First-principles data

Task: estimate the HSE06-D3(BJ)//r2SCAN+rVV10 with a ωB97M-V cluster correction result for the etch step (*O)3Si(NH2) + HF(g) + HF(g) → (*O)3SiF + HF(g) + NH3(g) (HF replacing NH2, with a second HF as the proton's relay) on low-cristobalite SiO2(101) with 4.9 NH2 per square nanometre (supercell cross-section 1.63 nm²) (remark: not checked against measurements; the surface is metastable, as it has a lower form).
Answer: co-adsorption energy of both molecules before reaction (negative if bound) -1.33 eV, reaction energy (from the separated reactants to the separated products) -0.65 eV, reaction energy (from the separated reactants to the adsorbed products, before desorption) -1.43 eV and desorption energy of both gaseous products 0.79 eV